DFT results

Task: estimate the DD-PBE0 on HSE06 geometries result for Li on Mg's site next to interstitial H in MgO (Fm-3m) (charge -1, spin 1/2, about C3v symmetry, nucleus: Mg with 1 H at 1.97 Å and 6 O at 2.10 to 2.14 Å, 1.97 Å from the atom with the most spin, mean of 3 alike) (remark: this charge is never the stable one).
Answer: ²⁵Mg quadrupolar coupling constant C_Q 0.96 MHz and N↑ − N↓ in the atom's Voronoi cell -0.001 electrons